Calculated properties

BLYP run on L12 Cu3Ag (Pm-3m) finished: DOS near EF (about ±0.2 eV) = 0.350 states/eV per atom, mean magnitude of the group velocity on the Fermi surface = 9.133 10⁵ m/s
GAM run on MgBr2 (I-42d) finished: V/N = 35.5 Å^3/atom